crystal  space group  system  method  result
Cd1 Sb2  I4_122  +1.5% biaxial strain in the (110) plane, other dimensions held  DFT-PBEsol  lowest ω_opt(Γ) (< 0 if imaginary) 34.86 cm-1
Si1 V6 W1  Pm-3  -  DFT-PBEsol  lowest ω_opt(Γ) (< 0 if imaginary) 141.1 cm-1; EPC constant λ 0.300; electron mean free path at room temperature 3.385 nm